Calculated properties

According to r2SCAN meta-GGA, CuAsS₂ (Pnma) has an energy of formation of -0.24 eV/atom.
According to rev-vdW-DF2, Co₂HfV (P4/mmm) has a net moment of 0.75 μB/atom.